Calculated properties

Within DFT-r2SCAN, O interstitial defect in the vicinity of the orthorhombic Hf0.5Zr0.5O2(100)/a-Al2O3 interface (4.7 Å into the orthorhombic Hf0.5Zr0.5O2 from interface 2, bonded to 1 Hf + 2 Zr at charge 0, bonded to 2 Hf + 2 Zr at charge -2, Fermi level at the VBM of orthorhombic Hf0.5Zr0.5O2, against O2 molecules) (remark: one site in one model; the defect moves or rebonds away from this site; its depth differs with its charge; not checked against measurements) is found to have a formation energy (charge -1) of 3.30 eV and a formation energy (charge -2) of 4.42 eV.
Within r²SCAN+rVV10, a 2-atom Sb cluster on TiN(111) capped by 1 ML F occupying the N sites of the following layer (most stable structure located, not reacted with the substrate) (remark: this method missed its lab check; an idealized termination) is found to have a binding energy per atom against free atoms (positive if bound) of 1.55 eV.
Within DFT-HSE06, interstitial O near the interface of amorphous ZrO2 on amorphous Al2O3 (2.7 Å into the amorphous ZrO2 from interface 1, bonded to 1 Al + 1 O at charge +2, bonded to 3 Al at charge -2, Fermi level at the VBM of amorphous ZrO2, against O2 molecules) (remark: one site in one model; the defect moves or rebonds away from this site; not checked against measurements) is found to have a formation energy (charge 0) of 0.92 eV.
A surface Ru atom (bonded to H and 9 Ru; 1.2 Å below the adsorbate-free surface's top heavy atom) beside reacted ZnEt2 (split into C2H5Zn (on Ru) and C2H5 (on Ru)) on Ru(0001) with one hcp-bound O atom per four top-layer Ru atoms (2×2 periodicity) (adsorbate coverage of 0.57 per nm²) was studied in r²SCAN on r²SCAN+rVV10 geometries (remark: other products may be lower), where its Bader charge of Ru (ground state) equals 0.04 e and its Bader charge of Ru (with the core hole, counting its charge) equals -0.24 e.
Within optB88-vdW on rev-vdW-DF2 geometries, an ordered monolayer of the aminosilane C10H17NSi (O-H* + R-SiMe2(NMe2) → O-SiMe2R* + HNMe2, R = phenyl) on hydroxylated wurtzite ZnO(0001), with 5.6 bridging OH per nm² (remark: this kind of calculation missed its lab check; the polar slab has an unscreened field; at one density or more, includes a rearrangement of the surface) is found to have a packing density with the lowest energy per molecule (out of 2.22 and 2.77) of 2.22 molecules/nm².
Within HSE06 ΔSCF, a Si atom (bonded to 1 H at 1.59 Å and 3 Si at 2.33 to 2.34 Å; bonded to the added H; 7.0 Å into the Si from the Si/SiO2 interface at the channel's upper face) at interstitial H (charge +1; 7.8 Å into the Si from the Si/SiO2 interface at the channel's lower face) in a stack of Hf0.5Zr0.5O2/SiO2 gate stack on Si(001) (remark: atoms' shifts narrowly missed their lab check; one small model of the interface; the frozen core made Si's shifts 12% too large in test molecules) is found to have a core-level Si 2p binding-energy shift (relative to the mean line inside the Si without the defect) of 1.06 eV.
The band of the antisymmetric deformation of CH3 bonded to C (2 modes per cell) at the reacting site after the step O-SiMe3* + ZnEt2 → O-ZnEt* + SiMe3Et (earlier: SiMe3(NMe2) binds at O-H and loses NMe2 as HNMe2) on α-Al2O3(0001) (hydroxylated, bridging OH: 15.3 nm⁻²) (1.4 nm² per periodic cell) was studied in r²SCAN+rVV10 (remark: not checked against measurements; the product may have lower forms), where its infrared intensity (per cell, field normal to the surface) equals 1.5 km/mol.
An O atom (bonded to 4 In at 2.10 to 2.64 Å) in non-crystalline In–Ga–Zn oxide with [In]:[Ga]:[Zn] = 3:2:1 (quenched structure 8, no defects) was studied in DFT-r2SCAN (remark: such values missed their lab check; a learned potential made the glass), where its quadrupole coupling C_Q of ¹⁷O equals 3.08 MHz and its field-gradient asymmetry η equals 0.30.
Within HSE06 (partly with r²SCAN force constants) + T-matrix and Boltzmann transport, a substitutional strontium atom (SrGe) in germanium-I (charge state -2, off-site Sr (interstitial–vacancy-like), free-carrier scattering neglected, defect concentration 1×10²⁰ cm⁻³) (remark: the same calculation in r2SCAN missed its lab check on dopants that give free carriers; from a small supercell, whose images affect the defect strongly; rough, as an atom is too loosely held to be harmonic) is found to have a mean phonon-defect scattering rate from the force-constant change alone (0.5 THz) of 0.91 ns⁻¹, a mean phonon-defect scattering rate from the force-constant change alone (1 THz) of 8.8 ns⁻¹, a mean phonon-defect scattering rate from the force-constant change alone (1.5 THz) of 64 ns⁻¹, a mean phonon-defect scattering rate from the force-constant change alone (2 THz) of 140 ns⁻¹, a mean phonon-defect scattering rate from the force-constant change alone (3 THz) of 110 ns⁻¹ and a mean phonon-defect scattering rate from the force-constant change alone (4 THz) of 54 ns⁻¹.
A fluorine interstitial defect (F_i) in zinc-blende Ge0.5Si0.5 (F-43m) (ordered model, q = +1) was studied in DFT-r2SCAN (remark: rough, as an atom is too loosely held to be harmonic; its structure depends on the supercell's size), where its stretching force constant between F and Si (the nearest Si) equals 13.9 eV/Å², its stretching force constant between F and Ge (the nearest Ge) equals 3.3 eV/Å², its stretching force constant between F and Ge (the 2nd nearest Ge) equals 1.4 eV/Å², its stretching force constant between F and Si (the 2nd nearest Si) equals 1.1 eV/Å², its stretching force constant between F and Ge (the 3rd nearest Ge) equals 1.0 eV/Å² and its stretching force constant between F and Si (the 3rd nearest Si) equals 1.0 eV/Å².
Within r²SCAN+rVV10 on r²SCAN geometries, cleavage through a sheet of Ta on Mo sites in the (001) plane of MoSi2 (I4/mmm) (C11b structure, 2.44 Ta per nm² or 1 per 4 primitive cells of the plane, neutral cell, cut between atomic planes 1.33 Å apart, with Si outermost on both sides) (remark: not checked against measurements) is found to have a change in the rigid work of separation per Ta atom (from the pure crystal's) of -0.07 eV, a peak traction (in rigid separation, estimated at r2SCAN's peak opening) of 35.8 GPa and a relative change in the peak traction (from the pure crystal's, estimated at r2SCAN's peak opening) of -1.5 %.
The band of the symmetric C-H stretch of CH3 bonded to N (3 modes per cell) at the reacting site before the step N-Hf(NH2)(NMe2)2* + NH3 → N-Hf(NH2)2(NMe2)* + HNMe2 (earlier: Hf(NMe2)4 binds at N-H and loses NMe2 as HNMe2, then NH3 replaces the grafted group's NMe2 with NH2, releasing HNMe2) on β-Si3N4(0001) with 6.0 NH2/nm² and 6.0 NH/nm² (1.5 nm² per periodic cell) was studied in rev-vdW-DF2 (remark: such values missed their lab check in r2SCAN+rVV10), where its harmonic wavenumber (intensity-weighted mean) equals 2825 cm-1.
A rhodium-on-gallium substitution (RhGa) in ordered Ga0.25Al0.75P (P-43m) (ordered phase of the alloy) was studied in DD-RSH-CAM, where its distance from the Rh atom to its nearest neighbour, P (charge -1) equals 2.37 Å, its displacement of the Rh atom from the lattice site (charge -1) equals 0.00 Å, its distance from the Rh atom to its nearest neighbour, P (charge -2) equals 2.35 Å and its displacement of the Rh atom from the lattice site (charge -2) equals 0.18 Å.
Ir(CH2CHCH2)(CO)3* + O* → Ir(CH2CHCH)(CO)3* + OH* on Ir(211) (7.7 O/nm² precoverage) (slab cell with a surface area of 1.82 nm²) was studied in optB88-vdW//rev-vdW-DF2 (remark: the same calculation in rev-vdW-DF2 missed its lab check on clean surfaces' barriers; an adsorbed state may be short-lived; it may split as it lands; only an estimate, as no saddle converged), where its activation barrier from the separately adsorbed reactants equals 1.14 eV.
An In atom (in Cl2In; bonded to 2 Cl, and to Ta of the surface) of reacted InCl3 (split into Cl2In (on Ta) and Cl (on Ta)) on bare cubic TaN(100), distorted (coverage 0.65 per nm²) was studied in PBEsol ΔSCF on r²SCAN+rVV10 geometries (remark: its lab check passed, but had no case like this; the thin slab distorts; the surface is metastable, as it has a lower form; the slab is probably too thin, so it may be 0.4 eV off; its calibration, in a metal, may not carry over; other products may be lower), where its core-level In 3d5/2 binding energy (from the Fermi level, calibrated to one measured line) equals 444.29 eV.
Within r²SCAN with HSE06 band edges, a ruthenium-on-aluminum substitution (RuAl) in ordered Ga0.75Al0.25P (P-43m) (ordered alloy, elemental reference states for all atomic chemical potentials) (remark: not checked against measurements) is found to have a formation energy with Fermi level in mid gap of 2.46 eV and a most stable charge with Fermi level in mid gap of 0.00 e.
The ligand transfer F* + AlCl(CH3)2 → Cl* + AlF(CH3)2, which hands Cl to a top Zr atom (originally bonded to 6 F) on beta-ZrF4 (-111) (1.80 nm² slab cell) was studied in r²SCAN+rVV10 (remark: not checked against measurements), where its adsorption energy before reaction (negative if bound) equals -1.33 eV, its reaction energy (from the separated reactants to the separated products) equals 0.05 eV, its reaction energy (from the separated reactants to the adsorbed products, before desorption) equals -1.48 eV and its desorption energy of the gaseous product equals 1.54 eV.
A Zn atom (bonded to 3 O and 1 H; to 4 O without the defect; 1.65 Å from the defect) at interstitial H (charge -1; as H on metal; nearest metals Zn at 1.6 Å, Zn at 1.7 Å, In at 3.3 Å, Zn at 3.5 Å and In at 3.6 Å) in amorphous indium zinc oxide with an atomic In:Zn ratio of 1:1 was studied in HSE06 on r²SCAN geometries (remark: such values missed their lab check; a learned potential made the glass; usually not the lowest form at this charge), where its quadrupole coupling C_Q of ⁶⁷Zn equals -19.1 MHz.
Within DFT-HSE06, a pair made of a substitutional antimony atom and a substitutional selenium atom (SbSi–SeSi) in diamond cubic silicon (charge 0, spin 1/2, about C3v symmetry, nucleus: Si with 4 Si at 2.36 Å, 4.46 Å from the atom with the most spin, mean of 3 alike) (remark: probably depends on the cell's size) is found to have a net spin on the atom (in its Voronoi cell) of 0.002 electrons and a net s spin on the atom (in its PAW sphere) of 0.002 electrons.
C on N's site with added H near the interface of Al2O3 on GaN(0001) (in the GaN, 6.1 Å away from interface 2 with Al2O3, nitrogen face (000-1)) was studied in DFT-r2SCAN (remark: one site in one model; shallow levels aren't counted), where its stable charge across the gap of GaN equals 0.00 e.
gaseous OsI2 (name: osmium diiodide) was studied in binary-encounter-Bethe (BEB) theory on G0W0 levels//ωB97X-D3(BJ) (remark: not checked against measurements), where its electron-impact ionization rate coefficient (Maxwellian electrons, kT = 2 eV) equals 9.5e-16 m³/s, its electron-impact ionization rate coefficient (Maxwellian electrons, kT = 3 eV) equals 6.7e-15 m³/s, its electron-impact ionization rate coefficient (Maxwellian electrons, kT = 5 eV) equals 3.6e-14 m³/s and its electron-impact ionization rate coefficient (Maxwellian electrons, kT = 10 eV) equals 1.6e-13 m³/s.
Within rev-vdW-DF2, the band of the Si-O stretch of OH bonded to Si (mixed with the bend of OH bonded to Si; motion of the slab's own bonds; 5 modes per cell) at the reacting site before the step Zn-O-H* + HfCl4 → Zn-O-HfCl3* + HCl (earlier: ZnMe2 binds at O-H and loses Me as CH4, then H2O replaces the grafted group's Me with OH, releasing CH4) on hydroxylated α-cristobalite SiO2(101) (single silanols, 4.9 OH/nm²) (1.6 nm² per periodic cell) (remark: not checked against measurements) is found to have an infrared intensity (per cell, field normal to the surface) of 340 km/mol.
outdiffusion of carbon at the Al3Ti(110) surface with Al termination (1.4 C/nm², subsurface (≤ 2.15 Å deep) → surface, most stable site of each) was studied in BEEF-vdW + harmonic transition-state theory on rescaled rev-vdW-DF2 geometries and vibrations (remark: not checked against measurements), where its log10 of the rate constant in s⁻¹ (200 °C) equals -2.6, its log10 of the rate constant in s⁻¹ (300 °C) equals 0.2 and its log10 of the rate constant in s⁻¹ (400 °C) equals 2.1.
Within HSE06 on r²SCAN geometries, an O atom (bonded to 2 Ga and 1 Zn; 3.91 Å from the defect) at interstitial H (charge -1; as H on metal; nearest metals Zn at 1.7 Å, Ga at 1.7 Å, Zn at 2.8 Å, Ga at 3.1 Å and Ga at 3.1 Å) in amorphous Ga-Zn oxide (Ga:Zn = 5:1) (remark: such values missed their lab check; a learned potential made the glass; usually not the lowest form at this charge) is found to have a quadrupole coupling C_Q of ¹⁷O of 5.92 MHz.